crystal	case	functional	remark	result
N2H4 adsorbed on Mo(110) precovered with 6.2 Br per nm²	1.12 nm² cell	rev-vdW-DF2	-	net Bader charge on the adsorbate 0.10 e; work function change on adsorption -0.47 eV; highest harmonic wavenumber of the adsorbate 3362 cm-1
HfCl$_{4}$ adsorbed on the clean GaAs(110) surface	molecular adsorption, coverage 0.74 nm⁻²	r2SCAN+rVV10	-	net Bader charge on the adsorbate -0.13 e; vacuum level shift on adsorption 0.50 eV
Ti(N(CH3)2)3(NH2)Cp adsorbed on N/Ti-terminated TiN(100)	-	rev-vdW-DF2	some starts fell apart, so it may be short-lived	net Bader charge on the adsorbate -0.77 e; work function change on adsorption (one adsorbate per 1.34 nm²) -0.35 eV; highest harmonic wavenumber of the adsorbate 3422 cm-1
GeCl4 adsorbed on bare α-Al2O3(0001)	coverage 0.73 per nm², intact	r2SCAN+rVV10	at best metastable, as a reacted form is lower in r2SCAN+rVV10	net Bader charge on the adsorbate -0.01 e; vacuum level shift on adsorption -0.55 eV
BCl$_{3}$ adsorbate on a hydroxylated monoclinic HfO$_{2}$(001) surface with a bridging OH coverage of 7.6 per nm²	molecular adsorption, coverage 0.95 nm⁻²	r2SCAN+rVV10	-	net Bader charge on the adsorbate 0.06 e; vacuum level shift on adsorption 0.66 eV
AlMe3 adsorbed on bare Ge(111), with adatoms and rest atoms (2×2)	molecular adsorption, coverage 0.60 nm⁻²	r2SCAN+rVV10	at best metastable, as a reacted form is lower in r2SCAN+rVV10	net Bader charge on the adsorbate -0.03 e; vacuum level shift on adsorption 0.32 eV
PH$_{3}$ adsorbed on the clean In$_{0.5}$Ga$_{0.5}$As(110) surface	molecular adsorption, coverage 0.69 nm⁻²	r2SCAN+rVV10	the alloy is an ordered stand-in	net Bader charge on the adsorbate 0.13 e; vacuum level shift on adsorption -0.48 eV
BMe3 adsorbed on bare Ir(111)	molecular adsorption, coverage 0.98 nm⁻²	r2SCAN+rVV10	at best metastable, as a reacted form is lower in r2SCAN+rVV10	net Bader charge on the adsorbate 0.02 e; work function change on adsorption -1.14 eV